Calculated properties

* hydrogen at the Σ13 (431) symmetric tilt boundary about the [-111] axis in fcc copper, interstitial impurity, 3.07 impurity atoms per nm²: r2SCAN meta-GGA (remark: the solute changed the boundary's structure) minimum H–Cu separation 1.72 Å, net atomic charge of the H solute from Bader analysis -0.26 e, expansion normal to the boundary relative to the clean boundary 0.10 Å